Computed values

[PET-MAD-S 1.6+D3(BJ) (machine-learned potential)] tetragonal Al2 As3 In2 P1 (P4̄m2, tetragonal), -1% (110) biaxial strain: lowest optical phonon frequency at Γ (imaginary shown as negative) = 58.95 1/cm
[HSE06] HfScSi (Ima2): electronic density of states near the Fermi level (within about 0.2 eV) = 0.761 states/eV per atom
[PET-OMat-S (machine-learned potential)] tetragonal Ag1 Hf1 Nb1 (P4/nmm, tetragonal): lowest optical phonon frequency at Γ (imaginary shown as negative) = 64.23 1/cm
[HSE06] rhombohedral Cu3 Ge1 Sr2 (R3̄m, rhombohedral): heat of formation = -0.08 eV atom⁻¹
[MACE-MPA-0 (machine-learned potential)] TiCr5Se6 (P-31m): Voigt–Reuss–Hill shear modulus = 21.76 GPa, Young's modulus (Voigt–Reuss–Hill average) = 58.02 GPa, max. Γ phonon freq. (computed cell) = 170.0 1/cm, Poisson's ratio from the Hill-averaged bulk and shear moduli = 0.333, longitudinal sound speed in the polycrystalline material = 3.903 km/s, transverse elastic wave velocity in the polycrystal = 1.954 km/s
[HSE06] MgZnBe2Se4 (I-4) (remark: doubtful: it includes the strain energy of another functional's geometry): energy of mixing ΔE_mix (reference states: MgBeSe₂ and ZnBeSe₂, both in space group I4̄2d) = 4.856 meV per atom
[PBEsol] MgCd2SeTe2 (P3m1) (remark: without LO-TO splitting): highest Γ-point phonon frequency = 246 1/cm
[PBEsol] cubic Au1 Hf1 Mg2 (F4̄3m, cubic): electronic density of states near the Fermi level (within about 0.2 eV) = 0.458 states/eV per atom
[r2SCAN+SOC] cubic Au1 Li2 Si1 (F4̄3m, cubic), same cell size and shape as Li₂AuGe: calculated electronic band gap = 0.00 eV
[PBEsol] rhombohedral Al2 La2 S1 (R3̄m, rhombohedral): room-temperature resistivity = 34.9 μΩ·cm
[PET-OMAD-S (machine-learned potential)] cubic Ge1 Hf1 Ru2 (Fm3̄m, cubic): atomic volume = 14.8 Å^3/atom
[r2SCAN] rhombohedral Al2 Co3 Mo3 (R32, rhombohedral): lowest optical phonon frequency at Γ (imaginary shown as negative) = 82.52 1/cm
[r2SCAN+D3(BJ)] CdI2-type hafnium(IV) selenide, external pressure of 1 GPa (remark: without LO-TO splitting): highest Γ-point phonon frequency = 224 1/cm
[PBEsol] cubic tricopper nitride (Pm3̄m, cubic), +2.25% (001) biaxial strain: strain-induced change in total energy = 12.19 meV per atom, average in-plane normal stress (+ tensile, − compressive) = 6.178 GPa
[HSE06+BSE] trigonal Ga1 Ge1 O3 (P3̄1m, trigonal): BSE refractive index at 589 nm = 1.978
[PBEsol] BaIn2TeSe3 (C2), -1% biaxial strain in the (100) plane: static relative permittivity = 12.7
[B3LYP] orthorhombic Al2 As3 Ga1 (Cmc2₁, orthorhombic), same cell size and shape as GaAl₂P₃: calculated electronic band gap = 2.69 eV
[HSE06] trigonal Au1 Cu1 Pd1 Sn2 (P3m1, trigonal): electronic density of states near the Fermi level (within about 0.2 eV) = 0.255 states/eV per atom
[HSE06] Ti3N (R-3c): electronic density of states near the Fermi level (within about 0.2 eV) = 0.513 states/eV per atom, Voigt–Reuss–Hill shear modulus = 97.00 GPa, Young's modulus (Voigt–Reuss–Hill average) = 246.2 GPa, elastic tensor component C11 = 309.5 GPa, elastic tensor component C12 = 112.0 GPa, elastic tensor component C13 = 107.4 GPa
[GAM] monoclinic Cu2 Hg1 S1 Se3 Si1 (Cm, monoclinic): heat of formation = -0.19 eV atom⁻¹
[LDA] monoclinic Se2 Te6 Ti1 Zr3 (P2/m, monoclinic), +2% (001) biaxial strain: electronic density of states near the Fermi level (within about 0.4 eV) = 0.395 states/eV per atom
[RPA@PBEsol] tetragonal Co1 Mn2 Ni1 (P4/mmm, tetragonal) (remark: not the ground state; doubtful: it includes the strain energy of another functional's geometry): heat of formation = 0.10 eV atom⁻¹
[HSE06] MgHg3ZnTe5 (R3m), at 4.5 GPa: calculated minimum direct band gap = 0.831 eV
[rev-vdW-DF2] monoclinic Br4 K2 Na1 Rb1 (P2/m, monoclinic): calculated minimum direct band gap = 3.934 eV